Simulation summary

## amorphous WO<sub>3</sub> surface bearing 4.1 OH groups per square nanometer, a model of the native oxide on W metal, reaction [C2H5O]* + MoCl5 → Cl* + [C2H5O]MoCl4 at a full inhibitor layer of ethanol (bound by EtOH + OH* → C2H5O* + H2O; 3.4 per nm²), 1.46 nm² surface unit cell
r2SCAN+rVV10 results
remark: not checked against measurements; a higher saddle may lie on the way; an unconfirmed saddle; one patch of a glass that a learned potential made
apparent activation energy relative to the separated reactants: 0.84 eV
ΔE‡ (from the adsorbed state): 1.93 eV

## amorphous Al2O3 with 7.2 OH per nm², reaction O-[C6H12BO2]* + MoCl5 → O-MoCl4* + [C6H12BO2]Cl at a full inhibitor layer of pinacolborane (bound by HBpin + H* → BC6H12O2* + H2; 2.7 per nm²), less one molecule per cell,, 1.11 nm² cell
optB88-vdW//r2SCAN+rVV10 results
remark: not checked against measurements; one patch of a glass that a learned potential made; the slab has a lower form
reaction energy from the separated reactants to the adsorbed products: -0.76 eV
E(separated products) − E(separated reactants): -0.01 eV

## a-HfO<sub>2</sub> with a surface OH coverage of 6.7 per nm², reaction C6H15OSi* + H2O → C6H16OSi + OH* at a full inhibitor layer of butyl(dimethylamino)dimethylsilane (bound by SiMe2(nBu)(NMe2) + H* → SiC6H15* + C2H7N; 2.5 per nm²), A = 1.19 nm², P = 10 Pa
transition-state theory on ωB97M-V//r2SCAN+rVV10 results
remark: r2SCAN+rVV10 missed its lab check on layers' densities and losses; one patch of a glass that a learned potential made; other bonds change too
E<sub>a</sub> for desorption of the gaseous product (Arrhenius, 250 °C): 1.26 eV
common logarithm of k<sub>des</sub> in s⁻¹ for the volatile product at 250 °C: 7.5

## dehydrated a-SiO<sub>2</sub> (1.4 free OH nm⁻², strained and exposed Si), reaction O-H* + Hf(MeCp)2Me(OMe) → O-Hf(MeCp)2(OMe)* + CH4 (Hf(MeCp)2Me(OMe) = methoxo(methyl)bis(methylcyclopentadienyl)hafnium), A = 1.45 nm², P = 10 Pa
transition-state theory on rev-vdW-DF2//r2SCAN+rVV10 results
remark: this method missed its lab check on sticking probabilities; one patch of a glass that a learned potential made; the slab has a lower form; with estimated vibrations
base-10 logarithm of the unimolecular rate constant from the adsorbed state in s⁻¹ at 250 °C: -2.3

## bare (110) face of tungsten, reaction MoCl5 → MoCl5* (between the inhibitors) at a full inhibitor layer of CF3C2H4SH (bound by CF3C2H4SH → C3H4SF3* + ½ H2; 6.1 per nm²), less one molecule per cell,, 1.48 nm² surface unit cell
r2SCAN+rVV10 results
remark: not checked against measurements; the inhibitors move aside, over an unknown barrier; the reference layer relaxed to a lower form
reaction energy from the separated reactants to the adsorbed products: -3.15 eV

## bare Cu(111), reaction Ru(tmm)(CO)3 → Ru(tmm)(CO)2* + CO* (Ru(tmm)(CO)3 = tricarbonyl(trimethylenemethane)ruthenium) at a full inhibitor layer of HCOOH (bound by HCOOH → CHO2* + ½ H2; 6.7 per nm²), 1.48 nm² cell, gas at 10 Pa
transition-state theory on optB88-vdW//r2SCAN+rVV10 results
remark: not checked against measurements; a lower path may exist; from a constrained structure, not a true saddle; the inhibitors move aside, over an unknown barrier; with estimated vibrations
base-10 logarithm of the unimolecular rate constant from the adsorbed state in s⁻¹ at 250 °C: -4.6

## amorphous Si<sub>3</sub>N<sub>4</sub> film surface with NH<sub>2</sub> and NH site densities of 4.3 and 4.3 nm⁻², respectively, reaction N-H* + Ir(MeCp)(chd) → N-Ir(MeCp)(chd·H)* (Ir(MeCp)(chd) = (1,3-cyclohexadiene)(methylcyclopentadienyl)iridium), A = 1.16 nm², P = 10 Pa
transition-state theory on ωB97M-V//r2SCAN+rVV10 results
remark: r2SCAN+rVV10 missed its lab check on sticking probabilities; its edge-sharing tetrahedra may be unusually reactive; one patch of a glass that a learned potential made; the saddle may be that of another motion; the slab has a lower form; with estimated vibrations
base-10 logarithm of the unimolecular rate constant from the adsorbed state in s⁻¹ at 250 °C: -9.2

## pristine TiN(100), MoOCl4 adsorbed on a full inhibitor layer of 3-hexyne (bound by hexyne → C6H9* + ½ H2; 2.8 per nm²), A = 1.78 nm², P = 10 Pa
transition-state theory on r2SCAN+rVV10 results
remark: not checked against measurements; the adsorbed precursor has a lower state, perhaps behind a barrier; the adsorbed precursor is ionized, so this holds only at about one per cell; with estimated vibrations
lg θ<sub>eq</sub> for molecular adsorption at 400 °C, with no reactions considered: 0.0

## bare (110) face of molybdenum, reaction MoF6 → MoF4* + F* + F* at a full inhibitor layer of ethanol (bound by EtOH → C2H5O* + ½ H2; 5.9 per nm²), A = 1.54 nm², P = 10 Pa
transition-state theory on rev-vdW-DF2//r2SCAN+rVV10 results
remark: not checked against measurements; an upper limit; the adsorbed precursor is ionized, so this holds only at about one per cell; the inhibitors move aside, over an unknown barrier; with estimated vibrations
common logarithm of the net per-site reaction rate in s⁻¹ at 250 °C, competition from other reactions ignored: 4.2
common logarithm of the net per-site reaction rate in s⁻¹ at 400 °C, competition from other reactions ignored: 4.1
common logarithm of the net per-site reaction rate in s⁻¹ at 550 °C, competition from other reactions ignored: 4.1

## dimerized Ge(100)-(2×1) surface saturated with one H atom per dimer atom, reaction Ge-H* + aniline → Ge-NHPh* + H2, 1.28 nm² surface unit cell
HSE06-D3(BJ)//r2SCAN+rVV10 results
remark: r2SCAN+rVV10 missed its lab check on barriers; a lower path may exist
ΔE‡ (from the adsorbed state): 2.10 eV
apparent activation energy relative to the separated reactants: 1.60 eV

## bare (111) face of rhodium, bis(ethylcyclopentadienyl)ruthenium adsorbed on a full inhibitor layer of aniline (bound by aniline → C6H6N* + ½ H2; 3.0 per nm²), less one molecule per cell,, A = 0.99 nm², P = 10 Pa
transition-state theory on optB88-vdW//r2SCAN+rVV10 results
remark: not checked against measurements; its electronic state is in doubt; r2SCAN+rVV10's magnetism here may be an artefact; with estimated vibrations
lg θ<sub>eq</sub> for molecular adsorption at 250 °C, with no reactions considered: -3.4

## bare (0001) face of ruthenium, RuO4 adsorbed on a full inhibitor layer of diethyl sulfide (bound by Et2S → C2H5S* + C2H5*; 2.5 per nm²), less one molecule per cell,, 1.57 nm² surface unit cell
transition-state theory on rev-vdW-DF2//r2SCAN+rVV10 results
remark: not checked against measurements; a structure isn't fully relaxed; with estimated vibrations
Arrhenius activation energy E<sub>a</sub>,des for desorption of the intact molecule, T = 250 °C: 4.05 eV
log10 of the molecular desorption rate constant in s⁻¹ at 150 °C: -30.6
log10 of the molecular desorption rate constant in s⁻¹ at 250 °C: -21.3
log10 of the molecular desorption rate constant in s⁻¹ at 350 °C: -15.1